DFT results

zinc oxide (ZnO), N substitutional on O neighboring a N substitutional on O, charge +1, spin 1/2, about C1 symmetry, nucleus: Zn with 3 O at 1.95 to 2.00 Å and 1 Zn at 2.57 Å, 5.25 Å from the atom with the most spin by PBEsol on HSE06 geometries (remark: this charge is never the stable one; the isotropic part lacks core polarization) -> isotropic part of the zinc-67 hyperfine coupling 36.4 MHz, axial component (A∥ − A_iso)/2 of the ⁶⁷Zn hyperfine tensor 0.56 MHz
IGZO (InGaZnO4) (space group P2/m), N substitutional on O neighboring a Sn substitutional on Ga, Ga and Zn ordered in rows, charge +1, spin 1/2, on the O site with 2 Ga and 2 Zn at a mean 2.03 Å, about C1 symmetry, nucleus: Zn with 3 O at 1.95 to 1.99 Å and 1 N at 1.98 Å, 1.98 Å from the atom with the most spin by PBEsol on HSE06 geometries (remark: the isotropic part lacks core polarization) -> isotropic part of the zinc-67 hyperfine coupling -17.3 MHz, axial component (A∥ − A_iso)/2 of the ⁶⁷Zn hyperfine tensor -2.44 MHz